First-principles data

## hexagonal HfSiC$_2$ in P6$_3$mc, no. 186, -0.8% biaxial strain parallel to (0001)
PBE results
computed E$_g$^dir: 1.048 eV

## hexagonal zinc(II) sulfide, +1% [0001] uniaxial strain
MS2 results
computed E$_g$^dir: 2.510 eV
experiment: unstrained ZnS (2H, P63mc): band gap 3.91 eV (2 K, gap at Gamma)